Calculated properties

With HSE, we obtain for AlInSrS4 in P4/nbm an elastic tensor component C44 of 15.12 GPa, a Voigt-Reuss-Hill Poisson ratio ν_VRH of 0.263, a v_L (polycrystal) of 4.279 km/s, a polycrystalline shear wave velocity of 2.426 km/s and a Debye characteristic temperature from elastic data of 272.5 K.
With PET-OMat-S (machine-learned potential), we obtain for CaMnIrGe2 in I-4m2 an elastic tensor component C44 of 48.80 GPa and a Voigt-Reuss-Hill Poisson ratio ν_VRH of 0.293.
With PET-OMAD-S (machine-learned potential), we obtain for CdAgCsTe2 in I-4m2 an elastic tensor component C44 of 7.22 GPa, a Voigt-Reuss-Hill Poisson ratio ν_VRH of 0.314, a v_L (polycrystal) of 2.359 km/s, a polycrystalline shear wave velocity of 1.229 km/s and a Debye characteristic temperature from elastic data of 128.6 K.
Calculations on AlPd6La2 in R-3m with PET-OMat-S (machine-learned potential) yield an elastic tensor component C44 of 32.67 GPa, a Voigt-Reuss-Hill Poisson ratio ν_VRH of 0.339, a v_L (polycrystal) of 4.152 km/s, a polycrystalline shear wave velocity of 2.049 km/s and a Debye characteristic temperature from elastic data of 254.7 K.
Calculations on Na2TeF6 in P312 with WC yield an elastic tensor component C44 of 14.68 GPa, a highest zone-center phonon frequency of the computed cell of 492.1 cm⁻¹, a Voigt-Reuss-Hill Poisson ratio ν_VRH of 0.297, a v_L (polycrystal) of 3.636 km/s, a polycrystalline shear wave velocity of 1.952 km/s and a Debye characteristic temperature from elastic data of 259.4 K.
Calculations on NiPt3Fe4 in P4/mmm with PET-OMat-S (machine-learned potential) yield an elastic tensor component C44 of 141.1 GPa, a Voigt-Reuss-Hill Poisson ratio ν_VRH of 0.262, a v_L (polycrystal) of 5.022 km/s, a polycrystalline shear wave velocity of 2.851 km/s and a Debye characteristic temperature from elastic data of 403.0 K.
With MACE-MPA-0+D3(BJ) (machine-learned potential), we obtain for ScYLa2O6 in P-6m2 an elastic tensor component C44 of 23.97 GPa, a highest zone-center phonon frequency of the computed cell of 628.1 cm⁻¹, an alloy formation enthalpy from the P-6m2 parent compounds LaScO3 and LaYO3 of 17.70 meV atom⁻¹, a Voigt-Reuss-Hill Poisson ratio ν_VRH of 0.358, a v_L (polycrystal) of 5.961 km/s and a polycrystalline shear wave velocity of 2.805 km/s.
Calculations on CdRbSbCl6 in P312 with r²SCAN yield an elastic tensor component C44 of 7.09 GPa, a Voigt-Reuss-Hill Poisson ratio ν_VRH of 0.347, a v_L (polycrystal) of 2.701 km/s, a polycrystalline shear wave velocity of 1.309 km/s and a Debye characteristic temperature from elastic data of 136.8 K.
Calculations on ZnCoY2 in Fm-3m with GGA-PBEsol yield an elastic tensor component C44 of 34.35 GPa, a Voigt-Reuss-Hill Poisson ratio ν_VRH of 0.318, a v_L (polycrystal) of 4.515 km/s, a polycrystalline shear wave velocity of 2.331 km/s and a Debye characteristic temperature from elastic data of 288.1 K.
With MACE-MPA-0 (machine-learned potential), we obtain for Al3PdSr in I4mm an elastic tensor component C44 of 40.00 GPa, a Voigt-Reuss-Hill Poisson ratio ν_VRH of 0.289, a v_L (polycrystal) of 4.892 km/s, a polycrystalline shear wave velocity of 2.664 km/s and a Debye characteristic temperature from elastic data of 320.2 K.
With SevenNet-l3i5 (machine-learned potential), we obtain for Ru2EuSi2 in I4/mmm an elastic tensor component C44 of 48.67 GPa, a Voigt-Reuss-Hill Poisson ratio ν_VRH of 0.294, a v_L (polycrystal) of 5.100 km/s, a polycrystalline shear wave velocity of 2.753 km/s and a Debye characteristic temperature from elastic data of 351.5 K.
With WC, we obtain for ZnNiBa2 in R3m an elastic tensor component C44 of -0.01 GPa.
Calculations on CuNiLaSi2 in P4/nmm with PET-OMat-S (machine-learned potential) yield an elastic tensor component C44 of 84.18 GPa, a Voigt-Reuss-Hill Poisson ratio ν_VRH of 0.263, a v_L (polycrystal) of 5.590 km/s, a polycrystalline shear wave velocity of 3.172 km/s and a Debye characteristic temperature from elastic data of 411.6 K.
With SevenNet-0 (machine-learned potential), we obtain for CaInGaF6 in P312 an elastic tensor component C44 of 11.04 GPa and a Voigt-Reuss-Hill Poisson ratio ν_VRH of 0.340.
With SevenNet-0 (machine-learned potential), we obtain for Al2Mo3Ti3 in R32 an elastic tensor component C44 of 65.24 GPa, a Voigt-Reuss-Hill Poisson ratio ν_VRH of 0.349, a v_L (polycrystal) of 6.259 km/s, a polycrystalline shear wave velocity of 3.014 km/s and a Debye characteristic temperature from elastic data of 402.4 K.
With PET-MAD-S 1.6 (machine-learned potential), we obtain for Al5Sc4Ba in P4/mmm an elastic tensor component C44 of 65.83 GPa and a Voigt-Reuss-Hill Poisson ratio ν_VRH of 0.248.